Compound & Symmetry & Case & Functional & Remark & Result \\
\hline
V4CoAg & P4/mmm & - & DFT (r2SCAN) & - & average volume per atom 13 A^3/atom \\
Ru-Co-Ag compound RuCo2Ag & P3m1, trigonal & at p = 9 GPa & optB86b-vdW & - & electronic DOS in a window of about ±0.2 eV centered on the Fermi energy 0.917 states/eV per atom; mean magnitude of the group velocity on the Fermi surface 3.244 10⁵ m/s; spin polarisation near the Fermi level -3.18 %; highest spin magnetic moment among all atomic sites 1.626 Bohr magnetons \\
Zr-Al-In compound Zr2AlIn & Pmmm, orthorhombic & - & DFT (PBEsol) & - & intrinsic resistivity at 300 K 23 uOhm cm \\
NaCl-type scandium monosulfide & - & uniaxial strain ε = -1.5% along [001] & optB86b-vdW & without LO-TO splitting & top zone-centre optical mode 352 cm-1 \\
Pb4CdSe5 & I4/m & - & BLYP & - & formation energy from the elements -0.6 eV/atom \\
tungsten gallium phosphide W2GaP & P4mm, tetragonal & - & HSEsol & - & electronic DOS in a window of about ±0.2 eV centered on the Fermi energy 0.216 states/eV per atom; mean magnitude of the group velocity on the Fermi surface 3.849 10⁵ m/s; Voigt–Reuss–Hill shear modulus 152.0 GPa; VRH Young's modulus 366.0 GPa; c11 392.3 GPa; c12 151.0 GPa \\
titanium indium oxide Ti2InO & P63/mmc, hexagonal & - & MACE-MPA-0 (machine-learned potential) & without LO-TO splitting & top zone-centre optical mode 376 cm-1 \\
Ni2TaPO7 & Cm, monoclinic & - & MACE-MPA-0 (machine-learned potential) & not the ground state & lowest ω_opt(Γ) (< 0 if imaginary) 87.36 cm-1 \\